DFT results

PBEsol+D3 predicts that the (112̄0) face of hexagonal CaCuSb in P6₃/mmc (8.8 Å thick film) (remark: doubtful: it includes the strain energy of another functional's geometry) has a surface energy of 1.21 J/m².

rVV10 gives the (100) face of CuMoO₄-III in P1̄ (13.9 Å thick film) (remark: not the ground state; doubtful: it includes the strain energy of another functional's geometry) a surface energy of 2.55 J/m².

PBEsol gives the (100) face of tetragonal Ag₂Au₅Cu in I4/mmm (6.0 Å thick film) a surface energy of 1.27 J/m².

r²SCAN+D3(BJ)-ATM predicts that the (112̄0) face of rhombohedral CdS in R3m (10.3 Å thick film) has a surface energy of 0.55 J/m².

LDA predicts that the (010) face of monoclinic MoN₃Y in P2₁/m (7.3 Å thick film) (remark: doubtful: it includes the strain energy of another functional's geometry) has a surface energy of 1.43 J/m².

PET-OMat-S (machine-learned potential) gives the (10-10) surface of RhNi2Te6 in P-31m (17.5 Å film) a surface energy of 0.58 J/m².

AM05 gives the (101̄0) face of hexagonal AlCCrTa in P6₃mc (5.1 Å thick film) (remark: doubtful: it includes the strain energy of another functional's geometry) a surface energy of 3.04 J/m².

SevenNet-0 (machine-learned potential) predicts that the (100) face of tetragonal AlFe₃ in I4/mmm (4.0 Å thick film) has a surface energy of 1.96 J/m².

BEEF-vdW predicts that the (001) face of cubic AgS₂ in Pa3̄ (12.2 Å thick film) (remark: doubtful: it includes the strain energy of another functional's geometry) has a surface energy of 0.26 J/m².

HISS+SOC predicts that the (100) surface of Co2ZrGe2 in I4/mmm (5.7 Å film) (remark: doubtful: it includes the strain energy of another functional's geometry) has a surface energy of 2.41 J/m².

r2SCAN predicts that the (010) face of monoclinic BrCl₂LiMg in P2₁/m (9.4 Å thick film) has a surface energy of 0.29 J/m².

r²SCAN+SOC predicts that the (010) face of orthorhombic Pt₂Se₂Y₇ in Imm2 (15.1 Å thick film) (remark: doubtful: it includes the strain energy of another functional's geometry) has a surface energy of 1.50 J/m².